Simulation summary

Calculations on PtNi (11-20) (P-6m2, No. 187) (film 5.4 angstroms in thickness) with DFT-PBE yield a surface energy σ of 1.90 J/m^2.
With MACE-MPA-0 (machine-learned potential), we obtain for Sn₂CuPt (010) (Pnnm, No. 58) (film 3.6 angstroms in thickness) a surface energy σ of 0.67 J/m^2.
With MACE-MPA-0 (machine-learned potential), we obtain for SnTiSe (11-20) (P3m1, No. 156) (film 6.7 angstroms in thickness) a surface energy σ of 0.47 J/m^2.
Calculations on AlAu₂Mg (10-10) (P6₃/mmc, No. 194) (film 7.6 angstroms in thickness) with DFT-PBE yield a surface energy σ of 1.24 J/m^2.